Simulation summary

Compound, Case, Functional, Remark, Result
InP (F-43m) with Mg on 3.12% of the In sites (6.1×10²⁰ cm⁻³), "periodic array of neutral dopants, at the undoped r2SCAN+rVV10 lattice, no spin-orbit coupling", r2SCAN, not checked against measurements, Fermi level below the valence band edge 0.168 eV; Fermi level below the conduction band edge 1.293 eV
InAs (F-43m) at a substitutional Mg doping level of 5.6×10²⁰ cm⁻³ (In-site dopant fraction x = 3.12%), "periodic doping, neutral charge state, lattice vectors held at pristine r2SCAN+rVV10 values, SOC off", LAK on r²SCAN geometries, not checked against measurements, Fermi level below the valence band edge (undoped host with as many holes in jellium) 0.175 eV
InAs (F-43m) at a substitutional C doping level of 2.8×10²⁰ cm⁻³ (As-site dopant fraction x = 1.56%), "periodic doping, neutral charge state, lattice vectors held at pristine r2SCAN+rVV10 values, SOC off", r2SCAN, not checked against measurements, Fermi level below the valence band edge (undoped host with as many holes in rigid bands) 0.115 eV; density of states at the Fermi level (undoped host with as many holes in rigid bands) 3.7e+21 per eV per cm³
heavily doped Si (Fd-3m) with B substituting for 1.85% of the host atoms (9.2×10²⁰ cm⁻³), "periodically repeated neutral dopants, lattice constants fixed at the undoped r2SCAN values, no SOC", r2SCAN, not checked against measurements, Fermi level below the valence band edge (undoped host with as many holes in rigid bands) 0.286 eV; density of states at the Fermi level (undoped host with as many holes in rigid bands) 5.1e+21 per eV per cm³
GaAs (F-43m) with Cd on 3.7% of the Ga sites (8.1×10²⁰ cm⁻³), "periodic array of neutral dopants, at the undoped r2SCAN lattice, no spin-orbit coupling", TASK on r²SCAN geometries, not checked against measurements, Fermi level below the valence band edge 0.251 eV; Fermi level below the conduction band edge 1.682 eV
"2H-MoSe2:P (P63/mmc, [P] = 6.7×10²⁰ cm⁻³, 2.08% of Se sites)", "bulk layered material, ordered neutral dopants, lattice constants fixed at pristine r2SCAN+rVV10 values, SOC neglected", LAK on r²SCAN+rVV10 geometries, not checked against measurements, Fermi level below the valence band edge (undoped host with as many holes in rigid bands) 0.292 eV; density of states at the Fermi level (undoped host with as many holes in rigid bands) 3.9e+21 per eV per cm³
2H-WS2 (P63/mmc) with As on 1.56% of the S sites (5.7×10²⁰ cm⁻³), "bulk layered crystal, periodic array of neutral dopants, at the undoped r2SCAN+rVV10 lattice, no spin-orbit coupling", r²SCAN on r²SCAN+rVV10 geometries, not checked against measurements, Fermi level below the valence band edge 0.330 eV; Fermi level below the conduction band edge 1.438 eV
"SiGe:Tl (F-43m, [Tl] = 1.5×10²¹ cm⁻³, 6.25% of the Si sublattice)", "ordered alloy, neutral dopants in a periodic supercell, undoped r2SCAN lattice parameters, without SOC", LAK on r²SCAN geometries, not checked against measurements, Fermi level below the valence band edge (undoped host with as many holes in rigid bands) 0.442 eV; density of states at the Fermi level (undoped host with as many holes in rigid bands) 5.6e+21 per eV per cm³